Simulation summary

According to HSE06 on r2SCAN geometries, an In atom (bonded to 5 O; to 6 O without the defect; 3.44 Å from the defect) at interstitial H (charge -1; as H on metal; nearest metals In at 1.8 Å, In at 1.8 Å, Ga at 2.7 Å, Ga at 3.1 Å and In at 3.2 Å) in a-InGaZnO<sub>4</sub> (remark: such values missed their lab check, which had only other elements; a learned potential made the glass; usually not the lowest form at this charge) has a quadrupole coupling constant C_Q of ¹¹⁵In of 148 MHz.
According to r²SCAN, an In atom (bonded to 5 O; 3.83 Å from the defect) at an O vacancy (charge 0; the missing O was bonded to 3 In and 1 Zn; nearest metals Zn at 1.6 Å, In at 2.0 Å, In at 2.2 Å, In at 2.4 Å and In at 3.6 Å) in amorphous In-Ga-Zn oxide (In:Ga:Zn = 5:1:3) (remark: such values missed their lab check, which had only other elements; a learned potential made the glass; it may ionize in a larger cell) has a quadrupole coupling constant C_Q of ¹¹⁵In of 184 MHz and an electric field gradient asymmetry parameter of 0.17.
At the r2SCAN with semicore states level, an In atom (bonded to 6 O at 2.08 to 2.27 Å) in a-InZnO (In:Zn = 1:1) (quenched structure 2, no defects) (remark: such values missed their lab check, which had only other elements; a learned potential made the glass) shows a quadrupole coupling constant C_Q of ¹¹⁵In of 135 MHz.
At the LAK on r2SCAN geometries level, an In atom (bonded to 6 O; 3.47 Å from the defect) at an O vacancy (charge 0; the missing O was bonded to 1 In, 1 Ga and 1 Zn; nearest metals Ga at 1.4 Å, In at 1.8 Å, Zn at 2.5 Å, In at 3.5 Å and In at 3.5 Å) in amorphous In-Ga-Zn oxide (In:Ga:Zn = 1:1:4) (remark: such values missed their lab check, which had only other elements; a learned potential made the glass) shows a quadrupole coupling constant C_Q of ¹¹⁵In of 110 MHz.
According to HSE06 on r2SCAN geometries, an In atom (bonded to 6 O at 2.06 to 2.31 Å) in amorphous In-Ga-Zn oxide (In:Ga:Zn = 3:1:2) (defect-free, quenched sample 6) (remark: such values missed their lab check, which had only other elements; a learned potential made the glass) has a quadrupole coupling constant C_Q of ¹¹⁵In of -199 MHz.
At the HSE06 on r2SCAN geometries level, an In atom (neighbours O at 2.09, 2.10, 2.12, 2.19, 2.30 and 2.30 Å; nearest metal Zn at 3.03 Å; 2.33 Å from the defect) at interstitial H (charge +1; as a hydroxyl; nearest metals In at 2.3 Å, Zn at 2.5 Å, In at 2.6 Å, Zn at 3.0 Å and In at 3.1 Å) in amorphous multicomponent oxide with In, Ga and Zn cations in a mole ratio of 2:1:3 (remark: such values missed their lab check, which had only other elements; a learned potential made the glass) shows a quadrupole coupling constant C_Q of ¹¹⁵In of -182 MHz and an electric field gradient asymmetry parameter of 0.58.
At the r2SCAN with semicore states level, an In atom (bonded to 6 O at 2.11 to 2.44 Å) in amorphous In-Ga oxide (In:Ga = 2:1) (defect-free, quenched sample 2) (remark: such values missed their lab check, which had only other elements; a learned potential made the glass) shows a quadrupole coupling constant C_Q of ¹¹⁵In of -250 MHz.
According to r²SCAN, an In atom (bonded to 5 O at 2.07 to 2.30 Å) in amorphous In-Ga oxide (In:Ga = 3:1) (defect-free, quenched sample 4) (remark: such values missed their lab check, which had only other elements; a learned potential made the glass) has a quadrupole coupling constant C_Q of ¹¹⁵In of 295 MHz and an electric field gradient asymmetry parameter of 0.33.
According to HSE06 on r2SCAN geometries, an In atom (bonded to 5 O and 1 H; to 6 O without the defect; 2.03 Å from the defect) at an O vacancy holding two H (charge +2; as one H on metal and a hydroxyl; the missing O was bonded to 3 In and 1 Ga; nearest metals Ga at 1.7 Å, In at 2.3 Å, In at 2.6 Å, In at 2.9 Å and In at 3.3 Å) in amorphous In-Ga-Zn oxide (In:Ga:Zn = 3:1:1) (remark: such values missed their lab check, which had only other elements; a learned potential made the glass) has a quadrupole coupling constant C_Q of ¹¹⁵In of 209 MHz.
At the r²SCAN level, an In atom (bonded to 6 O; 2.95 Å from the defect) at interstitial H (charge -1; as a hydroxyl; nearest metals Zn at 2.3 Å, Ga at 2.4 Å, Zn at 2.9 Å, In at 2.9 Å and Ga at 3.0 Å) in amorphous multicomponent oxide with In, Ga and Zn cations in a mole ratio of 1:2:1 (remark: such values missed their lab check, which had only other elements; a learned potential made the glass; metals trap two of the electrons, and in HSE06 such forms are almost never as stable as charge +1; includes a lasting rearrangement of the glass) shows a quadrupole coupling constant C_Q of ¹¹⁵In of -165 MHz and an electric field gradient asymmetry parameter of 0.81.
At the HSE06 on r2SCAN geometries level, an In atom (bonded to 5 O and 1 H; to 5 O without the defect; 2.16 Å from the defect) at an O vacancy holding one H (charge +1; as H on metal; the missing O was bonded to 3 In; nearest metals In at 2.0 Å, In at 2.5 Å, Zn at 2.8 Å, In at 2.9 Å and In at 3.3 Å) in amorphous multicomponent oxide with In, Ga and Zn cations in a mole ratio of 4:2:3 (remark: such values missed their lab check, which had only other elements; a learned potential made the glass) shows a quadrupole coupling constant C_Q of ¹¹⁵In of -356 MHz.
According to HSE06 on r2SCAN geometries, an In atom (bonded to 4 O; 2.67 Å from the defect) at interstitial H (charge -1; as H on metal; nearest metals Ga at 1.6 Å, In at 2.5 Å, In at 2.7 Å, Ga at 3.2 Å and Ga at 3.3 Å) in amorphous multicomponent oxide with In, Ga and Zn cations in a mole ratio of 3:2:1 (remark: such values missed their lab check, which had only other elements; a learned potential made the glass; usually not the lowest form at this charge; includes a lasting rearrangement of the glass; the sign means little, as η is near 1) has a quadrupole coupling constant C_Q of ¹¹⁵In of 221 MHz.
At the r²SCAN level, an In atom (bonded to 6 O at 2.15 to 2.48 Å) in amorphous multicomponent oxide with In, Ga and Zn cations in a mole ratio of 2:2:1 (quenched structure 7, no defects) (remark: such values missed their lab check, which had only other elements; a learned potential made the glass; the sign means little, as η is near 1) shows a quadrupole coupling constant C_Q of ¹¹⁵In of -178 MHz and an electric field gradient asymmetry parameter of 0.97.
According to r²SCAN, an In atom (bonded to 6 O; 2.74 Å from the defect) at interstitial H (charge +1; as a hydroxyl; nearest metals Zn at 2.3 Å, In at 2.6 Å, In at 2.7 Å, In at 2.8 Å and In at 2.8 Å) in a-InZnO (In:Zn = 2:1) (remark: such values missed their lab check, which had only other elements; a learned potential made the glass; the sign means little, as η is near 1) has a quadrupole coupling constant C_Q of ¹¹⁵In of -211 MHz and an electric field gradient asymmetry parameter of 0.94.
According to HSE06 on r2SCAN geometries, an In atom (bonded to 6 O; to 5 O without the defect; 3.75 Å from the defect) at an O vacancy (charge 0; the missing O was bonded to 3 In; nearest metals In at 1.3 Å, In at 2.2 Å, In at 3.0 Å, Zn at 3.3 Å and In at 3.3 Å) in amorphous multicomponent oxide with In, Ga and Zn cations in a mole ratio of 5:1:6 (remark: such values missed their lab check, which had only other elements; a learned potential made the glass; includes a lasting rearrangement of the glass) has a quadrupole coupling constant C_Q of ¹¹⁵In of 207 MHz.
According to LAK on r2SCAN geometries, an In atom (bonded to 5 O; to 6 O without the defect; 2.61 Å from the defect) at an O vacancy holding two H (charge +2; as one H on metal and a hydroxyl; the missing O was bonded to 4 In and 1 Zn; nearest metals Zn at 2.0 Å, In at 2.3 Å, In at 2.6 Å, In at 2.7 Å and In at 2.8 Å) in amorphous In-Zn oxide (In:Zn = 5:1) (remark: such values missed their lab check, which had only other elements; a learned potential made the glass) has a quadrupole coupling constant C_Q of ¹¹⁵In of -212 MHz.
According to r²SCAN, an In atom (with a share of the trapped electrons; neighbours O at 2.08, 2.11 and 2.27 Å; nearest metal Ga at 2.65 Å; 1.47 Å from the defect) at an O vacancy holding one H (charge -1; as H on metal; the missing O was bonded to 1 In and 2 Ga; nearest metals In at 1.5 Å, Ga at 1.7 Å, Ga at 2.7 Å, Ga at 3.5 Å and In at 3.7 Å) in a-InGaO (In:Ga = 1:1) (remark: such values missed their lab check, which had only other elements; a learned potential made the glass; metals trap two of the electrons, and in HSE06 such forms are almost never as stable as charge +1) has a quadrupole coupling constant C_Q of ¹¹⁵In of -421 MHz and an electric field gradient asymmetry parameter of 0.85.
At the HSE06 on r2SCAN geometries level, an In atom (bonded to 5 O; to 6 O without the defect; 3.75 Å from the defect) at interstitial H (charge -1; as H on metal; nearest metals In at 1.8 Å, In at 1.9 Å, Zn at 3.1 Å, In at 3.3 Å and Ga at 3.3 Å) in amorphous multicomponent oxide with In, Ga and Zn cations in a mole ratio of 4:1:1 (remark: such values missed their lab check, which had only other elements; a learned potential made the glass; usually not the lowest form at this charge; the sign means little, as η is near 1) shows a quadrupole coupling constant C_Q of ¹¹⁵In of 205 MHz.
At the HSE06 on r2SCAN geometries level, an In atom (bonded to 6 O; 3.66 Å from the defect) (the higher in coupling of 2 such) at an O vacancy holding two H (charge 0; as two H on metals; the missing O was bonded to 4 In; nearest metals In at 2.1 Å, In at 2.2 Å, In at 2.3 Å, In at 2.3 Å and In at 3.4 Å) in amorphous multicomponent oxide with In, Ga and Zn cations in a mole ratio of 10:1:1 (remark: such values missed their lab check, which had only other elements; a learned potential made the glass) shows a quadrupole coupling constant C_Q of ¹¹⁵In of 205 MHz.
According to r²SCAN, an In atom (bonded to 5 O; to 6 O without the defect; 2.07 Å from the defect) at an O vacancy (charge 0; the missing O was bonded to 1 In, 1 Ga and 1 Zn; nearest metals Zn at 1.5 Å, Ga at 1.7 Å, In at 2.1 Å, Ga at 2.9 Å and Zn at 3.5 Å) in amorphous multicomponent oxide with In, Ga and Zn cations in a mole ratio of 2:1:1 (remark: such values missed their lab check, which had only other elements; a learned potential made the glass; the sign means little, as η is near 1) has a quadrupole coupling constant C_Q of ¹¹⁵In of -199 MHz and an electric field gradient asymmetry parameter of 0.98.
According to r²SCAN, an In atom (bonded to 5 O; 2.60 Å from the defect) at interstitial H (charge -1; as H on metal; nearest metals In at 2.0 Å, In at 2.0 Å, In at 2.6 Å, In at 2.8 Å and In at 3.4 Å) in a-In<sub>2</sub>O<sub>3</sub> (remark: such values missed their lab check, which had only other elements; a learned potential made the glass; usually not the lowest form at this charge) has a quadrupole coupling constant C_Q of ¹¹⁵In of 77 MHz and an electric field gradient asymmetry parameter of 0.52.
At the LAK on r2SCAN geometries level, an In atom (bonded to 5 O; 3.84 Å from the defect) at an O vacancy (charge 0; the missing O was bonded to 1 In and 2 Ga; nearest metals Ga at 1.4 Å, Ga at 2.0 Å, In at 2.1 Å, Ga at 3.4 Å and Ga at 3.4 Å) in amorphous In-Ga oxide (In:Ga = 1:2) (remark: such values missed their lab check, which had only other elements; a learned potential made the glass) shows a quadrupole coupling constant C_Q of ¹¹⁵In of -304 MHz.
According to r2SCAN with semicore states, an In atom (bonded to 4 O at 2.02 to 2.13 Å) in amorphous multicomponent oxide with In, Ga and Zn cations in a mole ratio of 1:3:6 (quenched structure 1, no defects) (remark: such values missed their lab check, which had only other elements; a learned potential made the glass) has a quadrupole coupling constant C_Q of ¹¹⁵In of -255 MHz.
At the r2SCAN with semicore states level, an In atom (bonded to 6 O at 2.10 to 2.34 Å) in amorphous multicomponent oxide with In, Ga and Zn cations in a mole ratio of 1:3:2 (quenched structure 3, no defects) (remark: such values missed their lab check, which had only other elements; a learned potential made the glass) shows a quadrupole coupling constant C_Q of ¹¹⁵In of 302 MHz.